Calculated properties

formula  case  theory  remark  result
α-cristobalite SiO2(101) with a single-silanol density of 4.9 nm⁻²  band of the bend of OH bonded to Si (one mode per cell) at the reacting site before the step Hf-O-H* + GaMe3 → Hf-O-GaMe2* + CH4 (earlier: HfCl4 binds at O-H and loses Cl as HCl, then H2O replaces the grafted group's Cl with OH, releasing HCl (three times)), slab model with a cell area of 1.6 nm²  DFT (PBEsol)  not checked against measurements; rough, from few k-points  infrared intensity (per cell, summed over both in-plane directions) 41 km/mol
clean Si(001)-2×1  band of the symmetric Ge-H stretch of GeH2 bonded to two Ge (one mode per cell) at the reacting site after the step Ge2H6(g) → Ge2H5* + H* (at the two atoms of one dimer (bare Ge and bare Ge)), 2.4 nm² cell  rev-vdW-DF2  not checked against measurements; the product may have lower forms  infrared intensity (per cell, field normal to the surface) 20 km/mol